Calculated properties

| crystal | space group | case | theory | remark | result |
|---|---|---|---|---|---|
| tetragonal HfO₂ (P42/nmc) with cation sites 3.12% occupied by Mg and O sites 1.56% vacant for compensation and 1.56% vacant uncompensated | - | fully relaxed Hf₃₁MgO₆₂ supercell, one special quasi-random structure | HSE06 | not checked against measurements; the tetragonal cell is distorted, and is tetragonal only on average | shortest edge of the pseudocubic cell 5.061 Å; middle edge of the pseudocubic cell 5.061 Å; longest edge of the pseudocubic cell 5.172 Å |
| anatase O₂Ti | - | Ti monovacancy, μ_tot(q = -1) = 1 μB, μ_tot(q = -2) = 0 μB, q = -2 in a metastable atomic configuration | HSE06 | one charge is never the lowest (negative U) | transition level above valence band (-1/-2) 2.34 eV; transition level below conduction band (-1/-2) 1.34 eV |
| 4H-CSi | - | Y substitutional on Si, at the k site of Si, total magnetic moment 1 μ_B for q = 0 and 0 μ_B for q = -1 | HISS | such values missed their lab check | emission width at 0 K (electron capture at charge 0) 0.39 eV; emission width at 0 K (hole capture at charge -1) 0.38 eV |
| reaction Al(CH3)2Cl* → Al(CH3)2* + Cl* on Al/Sc-terminated Al3Sc(111) precovered with 2.5 (MeCp) per nm² | - | A = 2.03 nm² | harmonic transition-state theory on RPBE//rev-vdW-DF2 | the surface itself rearranges; the layer rearranges into a higher form than its reference, and a lower one may exist; may include a further rebuilding of the surface; may be too fast, as any rise to the separated fragments isn't counted | log10 of the reaction probability per collision from the gas (300 °C, if the layer doesn't block it) -15.8 |
| bare Al(111) | - | ordered monolayer of the thiol C2H6S (R-SH → RS* + ½ H2, R = ethyl), 4.84 molecules per nm², 1 per cell | BEEF-vdW on rev-vdW-DF2 geometries | not checked against measurements; a thicker slab binds a little more weakly | reaction energy per molecule (from the uncoated surface and the gas, negative if favourable) -1.06 eV |
| CdF2(111) | - | reaction Cd* + 2 F* + Ga(NMe2)3(g) → Cd vacancy + CdF(NMe2)(g) + GaF(NMe2)2(g) at a top Cd atom (originally bonded to 7 F), 1.50 nm² cell | RPBE//r²SCAN+rVV10 | r2SCAN+rVV10 missed its lab check on which materials etch | overall reaction energy per atom removed 2.14 eV |
| hcp Ru(0001) / L12 Zr3Al(111) junction | - | stacking from bottom to top, 16:3 coincidence cell, strain ≤ 0.4%, close-packed rows rotated by 30° from one crystal to the next | r²SCAN | an idealized interface | interlayer spacing (between the lower Ru and the upper Zr3Al) 2.32 Å; shortest Ru-Al distance (between the lower Ru and the upper Zr3Al) 2.52 Å; shortest Ru-Zr distance (between the lower Ru and the upper Zr3Al) 2.52 Å |
| Mg-doped InAlP₂ (P-4m2, 1.4×10²¹ cm⁻³, 12.5% of In sites substituted) | - | neutral dopants arranged periodically in an ordered alloy, fixed undoped r2SCAN cell, without spin-orbit interaction | HSE06 on r²SCAN geometries | this method missed its lab check | optical effective mass of the holes 0.712 m_e; unscreened plasma energy 1.62 eV |
| 2H-MoSe₂ | - | Li substitutional on Mo, under the most favourable growth conditions for the dopant, Δμ_Li = -2.13 eV and Δμ_Mo = -2.27 eV relative to the elemental phases | r²SCAN+rVV10 with HSE06 band edges | an unsure finite-size correction; not checked against measurements | formation energy with Fermi level at valence band top (charge -4) 7.93 eV |
| orthorhombic Pca2₁ ZrO₂ | - | +3% biaxially strained (011) film, homogeneous polarization reversal along the T-phase path | LDA | the same calculation in r2SCAN+rVV10 missed its lab check; the tetragonal structure is distorted; real films switch at far lower fields | intrinsic coercive field from the path's steepest slope (forward) 10.7 MV/cm; intrinsic coercive field from the path's steepest slope (backward) 10.7 MV/cm |
| bond-switch-generated a-SiO₂ of normal density | - | one Xe atom, lowest-energy site in one cell, centered 3.2 Å from the nearest atom of the pristine glass, shortest contact Xe–O 3.27 Å | PBE0-D3(BJ) on r²SCAN+rVV10 geometries | not checked against measurements; the glass is a bond-switching model | solution energy (from the free gas, negative if bound) -0.30 eV |
| Os-Al compound OsAl | Pm3̄m | freestanding 0.21 nm (110) film, 1-atomic-layer slab | PBEsol on rescaled r²SCAN geometries | the relaxation wasn't fully converged | density of states at the Fermi level 1.47 states/(eV atom) |
| amorphous indium gallium oxide with an atomic In:Ga ratio of 1:2 | - | O atom (bonded to 2 In and 1 Ga; 3.97 Å from the defect) at interstitial H (charge -1; as H on metal; nearest metals In at 1.8 Å, In at 1.9 Å, Ga at 2.6 Å, Ga at 3.0 Å and Ga at 3.1 Å) | HSE06 on r²SCAN geometries | such values missed their lab check; a learned potential made the glass; usually not the lowest form at this charge; includes a lasting rearrangement of the glass | quadrupole coupling C_Q of ¹⁷O 3.45 MHz |
| Mo(NH₃)(PF₃)₅* dissociation to Mo(NH₂)(PF₃)₅* and H* on the Mo/N termination of β-Mo₂N(001) | - | - | rev-vdW-DF2 | this method missed its lab check | activation barrier from the adsorbed reactant 0.61 eV |
| Ti(0001) at a terrace loading of 3.4 Cl/nm² | - | etch step *TiCl2 + *Cl → TiCl3(g) (the Ti is an adatom, and takes Cl from the terrace), cell area 1.19 nm² | rev-vdW-DF2//r²SCAN+rVV10 | not checked against measurements; its electronic state is in doubt; r2SCAN+rVV10's magnetism here may be an artefact | reaction energy (to the adsorbed products, before desorption) 0.50 eV; reaction energy (to the adsorbed product in its lowest form found) 0.34 eV |
| 2H-MoTe₂ | P6₃/mmc | interstitial Na atom, growth conditions chosen to minimise the dopant's formation energy, Na chemical potential -1.51 eV referenced to the element | r²SCAN+rVV10 with HSE06 band edges + a hydrogenic model with r²SCAN's band mass | a lower state may be missing; not checked against measurements | formation energy with Fermi level at valence band top (charge 0) 1.94 eV |
| one nickel atom incorporated substitutionally on the silicon sublattice of TiSi₂ (C54 phase) 2.8 Å below the Si/Ti-terminated (131) surface | - | indices refer to a cell with a < b < c | BEEF-vdW on rescaled rev-vdW-DF2 geometries | the same calculation in rev-vdW-DF2 missed its lab check on pure metals | substitution energy (Ni taken from ferromagnetic solid Ni, Si returned to solid Si) 0.68 eV; segregation energy (from the like site 4.6 Å deep, negative if this site is favored) -0.44 eV |
| gaseous RuH(hfac)(CO)2 | - | name: dicarbonyl(hexafluoroacetylacetonato)hydridoruthenium | G0W0@ωB97X-D3(BJ)//ωB97X-D3(BJ) | not checked against measurements | binding energy of occupied level 13 (counted from the highest, with levels of like energy grouped) 16.0 eV; binding energy of occupied level 14 (counted from the highest, with levels of like energy grouped) 16.1 eV; binding energy of occupied level 15 (counted from the highest, with levels of like energy grouped) 16.3 eV; binding energy of occupied level 16 (counted from the highest, with levels of like energy grouped) 16.4 eV; binding energy of occupied level 17 (counted from the highest, with levels of like energy grouped) 16.8 eV; binding energy of occupied level 18 (counted from the highest, with levels of like energy grouped) 17.0 eV |
| amorphous HfO₂/amorphous SiO₂ heterostructure | - | O atom (bonded to 2 Si at 1.65 to 1.72 Å and 1 Hf at 2.40 Å; 3.5 Å from the defect's centre; 1.5 Å into the amorphous SiO2 from the interface) at interstitial H (charge +1; 0.9 Å into the amorphous SiO2 from the interface) in a stack | HSE06 ΔSCF | atoms' shifts narrowly missed their lab check; one small model of the interface | core-level O 1s binding-energy shift (relative to the same atom without the defect) 0.65 eV |
| corundum (Al₂O₃) | - | complex formed by a Si substitutional on Al and a Hf substitutional on Al, charge +1, spin 1/2, about C3 symmetry, nucleus: O with 2 Al at 1.80 to 1.81 Å and 1 Hf at 2.04 Å, 2.39 Å from the atom with the most spin, mean of 3 alike | HSE06 | this charge is never the stable one | net p spin on the atom (in its PAW sphere) 0.079 electrons |
| thermal ALD of CoSi2 on Co/Si-terminated CoSi2(110) from Co2(CO)8, then SiH3N(CH3)2 | - | doses: 10 Pa for 2 s then 100 Pa for 10 s, with 5 s purges | a mean-field microkinetic model on r²SCAN+rVV10//rev-vdW-DF2 (worse than guessing on published processes) | this model missed its lab check; growth from the precursor alone may be false; the model has no sink for the precursor's carbon, so any that stays limits growth; saturation is unsure, as dense layers rebuild the surface; unlimited, CVD-like growth from an endless supply of gas, off the film's composition, with solid C favoured | net Co growth per cycle (200 °C) 2.1 atoms/nm²; net Si growth per cycle (200 °C) 2.3 atoms/nm² |
| amorphous multicomponent oxide with In, Ga and Zn cations in a mole ratio of 1:2:1 | - | Zn atom (bonded to 3 O; 3.60 Å from the defect) at interstitial H (charge -1; as a hydroxyl; nearest metals Zn at 2.5 Å, Zn at 2.5 Å, Ga at 2.6 Å, Ga at 2.6 Å and Ga at 2.9 Å) | HSE06 on r²SCAN geometries | such values missed their lab check; a learned potential made the glass; metals trap two of the electrons, and in HSE06 such forms are almost never as stable as charge +1; includes a lasting rearrangement of the glass | quadrupole coupling C_Q of ⁶⁷Zn 52.1 MHz |
| wurtzite GaN | P63mc | F on N's site next to Zn on Ga's site, charge 0, spin 1/2, about C1 symmetry, nucleus: F with 2 Ga at 1.98 to 1.99 Å and 1 Zn at 2.20 Å, part of the defect, 2.64 Å from the atom with the most spin | HSE06 | this charge is never the stable one | net spin on the atom (in its Voronoi cell) 0.129 electrons; net s spin on the atom (in its PAW sphere) 0.013 electrons; net p spin on the atom (in its PAW sphere) 0.032 electrons |
| adsorbed H₂O on Mo(321) with preadsorbed (CH₃)₃CN at 3.0 per nm² | - | A = 1.67 nm² | rev-vdW-DF2 | this method missed its lab check on clean surfaces; the layer rearranges into a lower form than its reference; the search may have missed a lower arrangement of the layer | adsorption energy (negative if bound) -0.77 eV |
| Ge(100)-(2×1), with one H on each dimer atom, after replacing 0.8 H per nm² by F | - | reaction H(surface) + 1/2 F2(g) → F(surface) + 1/2 H2(g), 1.28 nm² cell | RPBE//r²SCAN+rVV10 | r2SCAN+rVV10 missed its lab check on metals | mean reaction energy (from zero up to this coverage) -2.97 eV |
| aqueous [Mo(C₂H₆O₇P₂)(H₂O)₄]⁺ ion | - | octahedral, quartet, ligand bound by 2 phosphoryl O, protonated at alcohol O and phosphoryl O ×2; ligand, in any protonation state: 1-hydroxyethane-1,1-diphosphonate | B3LYP-D4/C-PCM with no outer waters | - | shortest bond length from Mo to the ligand's phosphoryl O 2.082 Å; longest bond length from Mo to the ligand's phosphoryl O 2.090 Å; shortest bond length from Mo to water 2.148 Å; longest bond length from Mo to water 2.170 Å |
| amorphous gallium zinc oxide with an atomic Ga:Zn ratio of 1:2 | - | Zn atom (bonded to 4 O; to 5 O without the defect; 2.42 Å from the defect) at an O vacancy holding two H (charge 0; as two H on metals; the missing O was bonded to 1 Ga and 3 Zn; nearest metals Ga at 1.7 Å, Zn at 2.2 Å, Zn at 2.4 Å, Zn at 2.5 Å and Zn at 3.3 Å) | r²SCAN | not checked against measurements; a learned potential made the glass; includes a lasting rearrangement of the glass; with the core hole its sign may differ | initial-state Zn 1s binding-energy shift (relative to its element's mean in the defect-free film) -0.10 eV; initial-state Zn 1s binding-energy shift (relative to the same atom without the defect) 0.42 eV |
| Ta2AlC | P63/mmc | Cd migration by the interstitial mechanism | optB86b-vdW on r²SCAN geometries | not checked against measurements | migration barrier (within the (001) plane) 0.14 eV; upper bound on the migration barrier (in all three dimensions) 10.98 eV; solution energy at the highest saddle (against bulk Cd) 3.17 eV |
| SiH₂CH₃ adsorbed on Ni/Si-terminated NiSi(111) precovered with 1.9 dmap per nm² | - | 1.54 nm² cell, dmap: 1-dimethylamino-2-propoxide | rev-vdW-DF2 | the layer has a lower arrangement that the search missed | shortest bond from adsorbate Si to surface Si 2.35 Å; C-H bond length within the adsorbate 1.10 Å; C-Si bond length within the adsorbate 1.89 Å; longest Si-H bond length within the adsorbate 1.51 Å |
| amorphous Ga-Zn oxide (Ga:Zn = 1:1) | - | Zn atom (bonded to 4 O; 3.91 Å from the defect) at interstitial H (charge +1; as a hydroxyl; nearest metals Ga at 2.4 Å, Zn at 2.6 Å, Ga at 3.2 Å, Zn at 3.4 Å and Zn at 3.6 Å) | r²SCAN | not checked against measurements; a learned potential made the glass; includes a lasting rearrangement of the glass; without the cell's charged background, about 0.2 eV higher per unit of positive charge; with the core hole its sign may differ | initial-state Zn 1s binding-energy shift (relative to its element's mean in the defect-free film) -0.13 eV; initial-state Zn 1s binding-energy shift (relative to the same atom without the defect) -0.21 eV |
| amorphous HfO2 on amorphous In3GaZn2O8 | - | interstitial O (charge 0; 0.4 Å into the amorphous In3GaZn2O8 from the interface; nearest its centre are O at 0.0 Å, O at 1.5 Å and Zn at 2.1 Å) in a stack | PBEsol on HSE06 geometries | atoms' shifts narrowly missed their lab check; one small model of the interface | initial-state O 1s binding-energy shift caused by the defect (one atom 2.8 Å from the defect's centre, the 2nd highest in value of 3 sorts there) -0.12 eV; initial-state O 1s binding-energy shift caused by the defect (one atom 2.8 Å from the defect's centre, the highest in value of 3 sorts there) 0.01 eV; initial-state O 1s binding-energy shift caused by the defect (one atom 2.9 Å from the defect's centre) 0.09 eV; initial-state O 1s binding-energy shift caused by the defect (mean over 2 atoms 3.1 Å from the defect's centre) 0.00 eV; initial-state Hf 4f binding-energy shift caused by the defect (one atom 3.2 Å from the defect's centre) 0.01 eV; initial-state Ga 2p binding-energy shift caused by the defect (one atom 3.3 Å from the defect's centre) 0.02 eV |
| Al2SbAs | P-4m2 | Si on As's site, an ordered alloy | DD-RSH-CAM | spin-orbit coupling matters here, and is left out; may be too deep; this method missed its lab check | transition level above valence band (0/-1) 0.26 eV; transition level below conduction band (0/-1) 1.16 eV |